{"formula": "HfZrO4", "sg": "Pc, no. 7", "case": "Zr-site La adjacent to O-site F, polar orthorhombic phase, Hf and Zr in alternate (001) planes, charge +1, spin 1/2, on the O site with 2 Hf and 1 Zr at a mean 2.11 Å, about C1 symmetry, nucleus: Zr with 7 O at 2.02 to 2.29 Å, 2.12 Å from the atom with the most spin", "xc": "PBEsol on HSE06 geometries", "remark": "a lower, rearranged state exists; the isotropic part lacks core polarization", "axial ⁹¹Zr hyperfine coupling b (A∥ = a + 2b) [MHz]": -0.95}
{"formula": "monoclinic ZrO2", "case": "Zr-site Ge adjacent to O-site C, charge -1, spin 1/2, on the O site with 4 Zr at a mean 2.21 Å, about C1 symmetry, nucleus: Zr with 6 O at 2.02 to 2.34 Å and 1 C at 2.32 Å, 2.32 Å from the atom with the most spin", "xc": "hybrid DFT (HSE06)", "remark": "this charge is never the stable one; the isotropic part lacks core polarization", "axial ⁹¹Zr hyperfine coupling b (A∥ = a + 2b) [MHz]": -3.85}
{"formula": "wurtzite AlN", "sg": "P6_3mc, no. 186", "case": "Al-site Zr adjacent to Al-site Zn, charge +1, spin 1/2, about Cs symmetry, nucleus: Zr with 5 N at 2.03 to 2.93 Å, part of the defect, 4.98 Å from the atom with the most spin", "xc": "r²SCAN on HSE06 geometries", "remark": "the isotropic part lacks core polarization; in a test radical the isotropic part was over 25% off the all-electron value", "axial ⁹¹Zr hyperfine coupling b (A∥ = a + 2b) [MHz]": -1.31}
{"formula": "monoclinic HfO2", "case": "Hf-site Zr adjacent to Hf-site Zr, charge -1, spin 1/2, about C1 symmetry, nucleus: Zr with 7 O at 2.10 to 2.27 Å, part of the defect, 3.29 Å from the atom with the most spin", "xc": "PBEsol on HSE06 geometries", "remark": "hardly checked against measurements for such a metal; the orbital term is left out, and may be large; the isotropic part lacks core polarization", "axial ⁹¹Zr hyperfine coupling b (A∥ = a + 2b) [MHz]": -8.98}
{"formula": "ZrSiO4", "sg": "I4_1/amd, no. 141", "case": "O-site vacancy adjacent to O-site F, charge 0, spin 1/2, about Cs symmetry, nucleus: Zr with 7 O at 2.10 to 2.29 Å, 3.01 Å from the atom with the most spin", "xc": "hybrid DFT (HSE06)", "remark": "hardly checked against measurements for such a metal; this charge is never the stable one; the orbital term is left out, and may be large; the isotropic part lacks core polarization", "axial ⁹¹Zr hyperfine coupling b (A∥ = a + 2b) [MHz]": -3.61}